DFT results

r²SCAN+rVV10 run on monoclinic V2O5 (P21/c, No. 14) finished: mean Bader charge (V) = 2.32 e, mean Bader charge (O) = -0.93 e
r2SCAN run on orthorhombic YCuZn2 (Cmcm, No. 63) finished: formation energy = -0.35 eV/atom
r2SCAN run on HfZrNi4Ga2 (P-6m2) finished: mean Bader charge (Hf) = 1.70 e, mean Bader charge (Zr) = 1.66 e, mean Bader charge (Ni) = -0.84 e, mean Bader charge (Ga) = 0.00 e
r²SCAN+rVV10 run on tetragonal InSn2Bi (I4/mmm, No. 139) finished: colour CIELAB (L*) = 95, colour CIELAB (a*) = 0.00, colour CIELAB (b*) = 0.00, colour CIELAB (C*) = 0.00
r2SCAN run on hexagonal Hf4AuC2Bi (P-6m2, No. 187) finished: interband ε2 (0.5 eV) = 98, interband ε2 (0.75 eV) = 57, interband ε2 (1 eV) = 39, interband ε2 (1.25 eV) = 32, interband ε2 (1.5 eV) = 18, interband ε2 (2 eV) = 18
r2SCAN run on monoclinic Sr2(SO3)(SO4) (Cm, No. 8) finished: distance to the next valence band = 0.88 eV
r²SCAN+rVV10 run on monoclinic Pt2AuBi8 (C2/m, No. 12) finished: interband ε2 (0.5 eV) = 142, interband ε2 (0.75 eV) = 89, interband ε2 (1 eV) = 63, interband ε2 (1.25 eV) = 48, interband ε2 (1.5 eV) = 39, interband ε2 (2 eV) = 24
r2SCAN run on orthorhombic Y2Pt8As (Amm2, No. 38) finished: mean Bader charge (Y) = 1.94 e, mean Bader charge (Pt) = -0.52 e, mean Bader charge (As) = 0.28 e
r²SCAN+rVV10 run on triclinic C12H15Cl2CoN4O (P-1, No. 2) finished: electron mass (at 7° from a) = 3.6 m_e, electron mass (at 8° from b) = 8.6 m_e
r²SCAN shifted to the HSE06 gap run on monoclinic MgGe2O5 (C2/c, No. 15) finished: onset of direct absorption at 1 per μm = 4.77 eV, computed onset above band gap = 0.35 eV, onset of direct absorption at 10 per μm = 5.92 eV, direct absorption at 589 nm = 0.00 per μm, efficiency of an ideal solar cell 0.5 μm thick by direct absorption = 0.0 %
r2SCAN run on HfPd2Pt5 (Fmmm) finished: plasma frequency = 4.11 eV, rms Fermi velocity = 3.39 ×10⁵ m/s, resistivity times mean free path = 11.1 ×10⁻¹⁶ Ω m², lowest plasma frequency = 3.69 eV, highest plasma frequency = 4.55 eV, resistivity times mean free path along best axis = 9.44 ×10⁻¹⁶ Ω m²
r²SCAN+rVV10 run on monoclinic K2PaPuSe4 (P2/m, No. 10) finished: mean Bader charge (K) = 0.79 e, mean Bader charge (Pa) = 2.00 e, mean Bader charge (Pu) = 1.60 e, mean Bader charge (Se) = -1.30 e
r2SCAN run on orthorhombic Ba7In4Ge9 (Fmm2, No. 42) finished: volume = 31.3 Å³/atom
r2SCAN run on cubic La3Ir3O11 (Pn-3, No. 201) finished: wavelength (dip in reflectance) = 680 nm, reflectance (dip in reflectance) = 10 %
r2SCAN run on LaY2Ge4 (Immm) finished: bulk modulus = 76 GPa
r2SCAN run on La3Ni2Rh2Ge4 (Immm) finished: resistivity times mean free path along worst axis = 38.9 ×10⁻¹⁶ Ω m²
r2SCAN run on orthorhombic La2Mg4PdAg (Amm2, No. 38) finished: states at the Fermi level per eV per atom of its element (La 5d) = 1.10, states at the Fermi level per eV per atom of its element (La 4f) = 0.091, states at the Fermi level per eV per atom of its element (Pd 4d) = 0.089, states at the Fermi level per eV per atom of its element (Ag 4d) = 0.027
r²SCAN shifted to the HSE06 gap run on monoclinic Ag3SF (P21/c, No. 14) finished: refractive index at 589 nm (nearly perpendicular to the bc plane) = 3.19, refractive index at 589 nm (along b) = 3.40, refractive index at 589 nm (at 4° from c) = 3.60
r²SCAN+rVV10 run on C3H15Cl3MnNO3P (P21) finished: shear modulus = 11.1 GPa, Young's modulus = 28.2 GPa, Poisson ratio = 0.27, density = 1.85 g/cm³, hydrostatic bulk modulus = 20.7 GPa, universal anisotropy index = 0.23
r2SCAN run on orthorhombic Ru3RhGa4 (Pmmm, No. 47) finished: absorption of a small sphere in water (400 to 700 nm) = 17 μm²/μm³, absorption of a small sphere in water (700 to 1350 nm) = 10 μm²/μm³
r2SCAN run on tetragonal YRh2PtB (P4/mmm, No. 123) finished: states at the Fermi level = 0.038 per eV per atom
r2SCAN run on hexagonal BaNi3Al2 (P6/mmm, No. 191) finished: wavelength (dip in reflectance) = 440 nm, reflectance (dip in reflectance) = 38 %
r²SCAN+rVV10 run on α-Cs3Sb2Cl9 (P-3m1, No. 164) finished: bulk modulus = 16 GPa
r2SCAN run on USiSe (I4/mmm) finished: band centre from the Fermi level (filled shells, Se 4p) = -3.41 eV
r2SCAN run on tetragonal Ca4MgF10 (I4/m, No. 87) finished: electron effective mass = 0.58 m_e
HSE06 run on orthorhombic La2AgAlSe5 (Cmc21, No. 36) finished: computed least direct gap = 1.95 eV, computed band gap with spin-orbit coupling = 1.83 eV
r2SCAN run on monoclinic In5Sn (C2/m, No. 12) finished: volume = 27.0 Å³/atom
r2SCAN run on triclinic AgCu3F7 (P-1, No. 2) finished: electron effective mass = 8.50 m_e
r²SCAN+U run on cubic Sr2CoTiO6 (Fm-3m, No. 225) finished: bulk modulus = 185 GPa
r2SCAN run on hexagonal Ba3In2Ga3 (P63/mmc, No. 194) finished: electrons per atom (filled shells, Ba 5p) = 5.9, band centre from the Fermi level (filled shells, Ba 5p) = -14.44 eV, electrons per atom (filled shells, In 5s) = 1.3, band centre from the Fermi level (filled shells, In 5s) = -5.26 eV, electrons per atom (filled shells, In 5p) = 2.6, band centre from the Fermi level (filled shells, In 5p) = -2.17 eV
r2SCAN run on tetragonal Y2NiCu3Ga4 (P-4m2, No. 115) finished: electrons per atom (filled shells, Y 4d) = 2.1, band centre from the Fermi level (filled shells, Y 4d) = -2.40 eV, electrons per atom (filled shells, Ni 3d) = 8.9, band centre from the Fermi level (filled shells, Ni 3d) = -1.78 eV, electrons per atom (filled shells, Cu 3d) = 9.7, band centre from the Fermi level (filled shells, Cu 3d) = -3.52 eV
r2SCAN run on monoclinic Ag5Au4Sn (C2/m, No. 12) finished: mean interband ε2 from 800 to 2500 nm = 38